Calculated properties

Crystal & Symmetry & Functional & Result \\
\hline
ScPdGa & Pnma & DFT-r2SCAN & integrated solar absorptance A_sol of an optically flat surface 42 %; −ε1/ε2 at 633 nm 0.22; R at 633 nm 52 %; daylight transmission through a film of thickness 10 nm 34 % \\
tetragonal Sr-Pt compound Sr4Pt3 & P4/mmm, tetragonal & DFT-r2SCAN & integrated solar absorptance A_sol of an optically flat surface 45 %; −ε1/ε2 at 633 nm 0.67; R at 633 nm 62 %; visible light transmittance of a film 10 nm thick 43 % \\
L12 TiPd3 & - & DFT-r2SCAN & integrated solar absorptance A_sol of an optically flat surface 37 %; −ε1/ε2 at 633 nm 0.00; R at 633 nm 69 %; visible light transmittance of a film 10 nm thick 10 %; polarization-dependent reflectance difference (633 nm) 0 points; second-largest principal plasma energy ħω_p as a fraction of the largest 1 \\
trigonal TiNbB2F2 & P3m1, trigonal & r2SCAN+rVV10 & integrated solar absorptance A_sol of an optically flat surface 49 %; −ε1/ε2 at 633 nm 0.00; R at 633 nm 46 %; polarization-dependent reflectance difference (633 nm) 9 points \\